Simulation summary

BaNi2Ga (P6_3/mmc, hexagonal) by r2SCAN meta-GGA -> field gradient Vzz (Ba) -19.1 ×10²¹ V/m², field gradient's asymmetry (Ba) 0.00, quadrupole coupling size (Ba) 109 MHz, highest NQR line (Ba) 54.4 MHz, field gradient Vzz (Ni) 4.62 ×10²¹ V/m², field gradient's asymmetry (Ni) 0.00
Y6PdP2Se3 (C2/m, monoclinic) by r2SCAN meta-GGA -> wavelength (dip in reflectance) 580 nm, reflectance (dip in reflectance) 19 %
Ba2SnIr3O12 (C2, monoclinic) by r2SCAN shifted to the HSE06 gap -> refractive index at long wavelengths 3.34, electronic permittivity 11.2, refractive index at 589 nm 2.20, birefringence at long wavelengths 1.032, birefringence at 589 nm 0.348, onset of direct absorption at 1 per μm 1.12 eV
Bi17W3O34 (P1, triclinic) by HSE06 hybrid DFT -> calculated band gap 1.29 eV